{"compound": "Bi2Sn3Se6", "space_group": "R-3m", "method": "r²SCAN+rVV10", "electron effective mass mn* (density of states) [m_0]": 0.26, "electron effective density of states (Nc) at 300 K [cm^-3]": 3.3e+18, "splitting between the lowest and second-lowest conduction bands [eV]": 0.60, "effective mass of holes [m_0]": 0.35, "effective hole mass for density of states calculations [m_0]": 1.5, "effective density of states for holes at T = 300 K [cm^-3]": 4.6e+19}
{"compound": "GdScCl₆", "space_group": "#5", "method": "r²SCAN+rVV10", "electron effective mass mn* (density of states) [m_0]": 24, "electron effective density of states (Nc) at 300 K [cm^-3]": 2.9e+21, "CB1–CB2 separation within the CBM spin channel [eV]": 0.00, "energy separation to the opposite-spin conduction band minimum [eV]": 0.13, "effective mass of holes [m_0]": 1.9, "hole effective mass parallel to the layers [m_0]": 4.9}
{"compound": "Hg7P4Br6", "space_group": "P21/c", "method": "r²SCAN+rVV10", "electron effective mass mn* (density of states) [m_0]": 0.53, "electron effective density of states (Nc) at 300 K [cm^-3]": 9.7e+18, "splitting between the lowest and second-lowest conduction bands [eV]": 0.28, "effective mass of holes [m_0]": 2.4, "effective hole mass for density of states calculations [m_0]": 3.8, "effective density of states for holes at T = 300 K [cm^-3]": 1.9e+20}
{"compound": "Cu₂HfTe₂Se", "space_group": "#12", "method": "DFT (r2SCAN)", "electron effective mass mn* (density of states) [m_0]": 1.4, "electron effective density of states (Nc) at 300 K [cm^-3]": 4.2e+19, "splitting between the lowest and second-lowest conduction bands [eV]": 0.37, "effective mass of holes [m_0]": 0.36, "effective hole mass for density of states calculations [m_0]": 0.60, "effective density of states for holes at T = 300 K [cm^-3]": 1.2e+19}
{"compound": "K6AuCl5", "space_group": "C2/m", "method": "r²SCAN+rVV10", "electron effective mass mn* (density of states) [m_0]": 2.3, "electron effective density of states (Nc) at 300 K [cm^-3]": 8.6e+19, "splitting between the lowest and second-lowest conduction bands [eV]": 0.23, "effective mass of holes [m_0]": 13, "effective hole mass for density of states calculations [m_0]": 16, "effective density of states for holes at T = 300 K [cm^-3]": 1.6e+21}
{"compound": "Li₂UMoO₆", "space_group": "#1", "method": "r²SCAN+U", "electron effective mass mn* (density of states) [m_0]": 24, "electron effective density of states (Nc) at 300 K [cm^-3]": 2.9e+21, "CB1–CB2 separation within the CBM spin channel [eV]": 0.03, "effective mass of holes [m_0]": 16, "effective hole mass for density of states calculations [m_0]": 17, "effective density of states for holes at T = 300 K [cm^-3]": 1.7e+21}
{"compound": "Zn₄MnS₅", "space_group": "#8", "method": "DFT (r2SCAN)", "electron effective mass mn* (density of states) [m_0]": 0.48, "electron effective density of states (Nc) at 300 K [cm^-3]": 8.5e+18, "CB1–CB2 separation within the CBM spin channel [eV]": 0.16, "effective mass of holes [m_0]": 2.9, "effective hole mass for density of states calculations [m_0]": 2.4, "effective density of states for holes at T = 300 K [cm^-3]": 9.5e+19}
{"compound": "CsLaHgTe₃", "space_group": "#63", "method": "r²SCAN+rVV10", "electron effective mass mn* (density of states) [m_0]": 0.29, "electron effective density of states (Nc) at 300 K [cm^-3]": 4e+18, "splitting between the lowest and second-lowest conduction bands [eV]": 0.64, "effective mass of holes [m_0]": 0.60, "effective hole mass for density of states calculations [m_0]": 0.85, "effective density of states for holes at T = 300 K [cm^-3]": 2e+19}